Simulation summary

## LaSc2Al2 (P4/mbm, #127), (1 0 0) face, film 12.8 angstroms in thickness
GGA-PBEsol results
electron work function: 3.9 eV